DFT results

A neutral missing Zr atom (site 1 of 3) in zirconium silicide Zr10Si7 [#162] (Si-rich case, periodic cell with 34 atoms) was studied in SevenNet-l3i5 (machine-learned potential), where its defect formation energy equals 1.46 eV.

A neutral Sn-on-Pd antisite (site 1 of 3) in Pd-Ni-Cu-Sn compound Pd4NiCuSn2 [#47] (relative to the pure elements, supercell of 32 atoms) was studied in PBEsol, where its defect formation energy equals 1.54 eV.

Within MS-PBEl, a neutral C interstitial in Y2Zn2In [P4/mbm] (30-atom cell, from the pure elements) (remark: doubtful: it includes the strain energy of another functional's geometry) is found to have a defect formation energy of 1.07 eV.

A neutral Zr-on-Ta antisite (site 1 of 3) in zirconium tantalum carbide ZrTaC2 [#156] (relative to the pure elements, supercell of 36 atoms) was studied in LDA (remark: doubtful: it includes the strain energy of another functional's geometry), where its defect formation energy equals -0.76 eV.

A neutral missing Hf atom (10-fold site) in hafnium iron silicide Hf2FeSi2 [#12] (relative to the pure elements, supercell of 30 atoms) was studied in MACE-MPA-0 (machine-learned potential), where its defect formation energy equals 3.70 eV.

Within PBEsol, a neutral missing Ga atom (next to 2 As and 2 P) in ordered GaP0.75As0.25 [#17] (relative to the pure elements, supercell of 32 atoms) is found to have a defect formation energy of 3.60 eV.

Within r²SCAN+D3(BJ)-ATM, a neutral missing S atom (site 2 of 4) in tungsten molybdenum sulfide WMo2S6 [#8] (relative to the pure elements, supercell of 36 atoms) (remark: doubtful: it includes the strain energy of another functional's geometry) is found to have a defect formation energy of 3.21 eV.

A neutral Ba self-interstitial in barium lead osmium oxide BaPbOsO6 [#149] (relative to the pure elements, supercell of 27 atoms) was studied in r2SCAN (remark: doubtful), where its defect formation energy equals -4.49 eV.

A neutral missing Ge atom (next to 4 Ge, 5 Pd and 1 Zr) in ZrPd3Ge3Si [#6] (relative to the pure elements, supercell of 32 atoms) was studied in HSE06 (remark: doubtful: it includes the strain energy of another functional's geometry), where its defect formation energy equals 0.56 eV.

Within vdW-DF-cx, a neutral missing In atom (11-fold site) in La-Ag-In compound LaAgIn5 [#123] (relative to the pure elements, supercell of 28 atoms) (remark: doubtful: it includes the strain energy of another functional's geometry) is found to have a defect formation energy of 1.04 eV.

A neutral Pd vacancy (6-fold site) in Pd5CuSe8 [I-4m2] (28-atom cell, from the pure elements) was studied in r2SCAN, where its defect formation energy equals 2.08 eV.

A neutral missing W atom (next to 2 Ti and 6 W) in Ti-W compound TiW7 [#229] (W-rich case, periodic cell with 32 atoms) was studied in PBEsol, where its defect formation energy equals 4.00 eV.

A neutral Li vacancy in LiH2AsOF6 [Imma] (44-atom cell, from the pure elements) was studied in r2SCAN, where its defect formation energy equals 7.06 eV.

Within HSE06, a neutral missing La atom in Mg-La-Cu compound MgLaCu [#189] (relative to the pure elements, supercell of 27 atoms) (remark: doubtful: it includes the strain energy of another functional's geometry) is found to have a defect formation energy of 2.29 eV.

Within r²SCAN+D3(BJ), a neutral missing Zn atom (site 3 of 6) in magnesium zinc oxide MgZn6O7 [#160] (relative to the pure elements, supercell of 42 atoms) (remark: doubtful: it includes the strain energy of another functional's geometry) is found to have a defect formation energy of 6.27 eV.

Within MACE-MPA-0 (machine-learned potential), a neutral Rh-on-Zn antisite in La-Rh-Zn compound La6RhZn2 [#189] (relative to the pure elements, supercell of 27 atoms) is found to have a defect formation energy of -0.86 eV.

A neutral H interstitial in Mg-Zr-Pt compound MgZr2Pt2 [#127] (relative to the pure elements, supercell of 30 atoms) was studied in PET-OMAD-S (machine-learned potential), where its defect formation energy equals -0.43 eV.

Within SevenNet-l3i5 (machine-learned potential), a neutral O interstitial in ordered AgSn1.5Ge0.5Te3 [#2] (relative to the pure elements, supercell of 36 atoms) is found to have a defect formation energy of -1.12 eV.

A neutral N-on-C antisite in Ti5NbCN5 [P3m1] (48-atom cell, from the pure elements) was studied in MACE-MPA-0 (machine-learned potential), where its defect formation energy equals -1.72 eV.

A neutral As vacancy (site 4 of 8) in In3Ga3Al2As8 [R3m] (64-atom cell, from the pure elements) was studied in r²SCAN+D3(BJ)-ATM (remark: doubtful), where its defect formation energy equals 2.54 eV.

Within r²SCAN+SOC, a neutral Ag-on-Mg antisite in Ba-Mg-Ag compound Ba3MgAg2 [#123] (relative to the pure elements, supercell of 24 atoms) (remark: doubtful) is found to have a defect formation energy of -0.12 eV.

A neutral Te vacancy in CuTe2Se2 [P-1] (30-atom cell, from the pure elements) was studied in r2SCAN, where its defect formation energy equals 0.55 eV.

Within rVV10, a neutral missing Sc atom (site 3 of 3) in scandium zirconium antimonide Sc5ZrSb6 [#12] (relative to the pure elements, supercell of 48 atoms) (remark: doubtful: it includes the strain energy of another functional's geometry) is found to have a defect formation energy of 2.45 eV.

A neutral missing La atom in LaNiSiN [#129] (relative to the pure elements, supercell of 32 atoms) was studied in PET-OMat-S (machine-learned potential), where its defect formation energy equals 4.34 eV.

A neutral missing Ge atom in tin cobalt germanide SnCo3Ge2 [#191] (relative to the pure elements, supercell of 36 atoms) was studied in r2SCAN, where its defect formation energy equals 2.83 eV.

Within HSE06, a neutral B-on-N antisite in magnesium boronitride (Mg3BN3) [#176] (relative to the pure elements, supercell of 28 atoms) is found to have a defect formation energy of 5.71 eV.

Within PBEsol, a neutral missing Cd atom in barium cadmium telluride Ba2CdTe3 [#62] (relative to the pure elements, supercell of 48 atoms) (remark: doubtful) is found to have a defect formation energy of 2.43 eV.

A neutral Rh-on-In antisite in rhodium indium phosphide Rh2InP [#59] (relative to the pure elements, supercell of 32 atoms) was studied in PBEsol, where its defect formation energy equals 2.39 eV.

A neutral Al-on-Rh antisite in La-Rh-Pd-Al compound LaRhPd2Al4 [#166] (relative to the pure elements, supercell of 32 atoms) was studied in HSE06 (remark: doubtful: it includes the strain energy of another functional's geometry), where its defect formation energy equals 2.62 eV.

Within r2SCAN, a neutral Co-on-Ir antisite in Mo-Ir-Co compound MoIr2Co [#63] (relative to the pure elements, supercell of 32 atoms) (remark: doubtful: the cells may be in different spin or electronic states, so their differences needn't come from the stated change) is found to have a defect formation energy of -0.49 eV.

Within r²SCAN+rVV10, a neutral Sn self-interstitial in ordered Sn0.1875Ge0.1875Si0.625 [#8] (relative to the pure elements, supercell of 32 atoms) is found to have a defect formation energy of 3.42 eV.

Within PBEsol, a neutral Zn-on-Al antisite (site 3 of 3) in Ca2PdZn3Al4 [P-4m2] (30-atom cell, from the pure elements) is found to have a defect formation energy of 0.27 eV.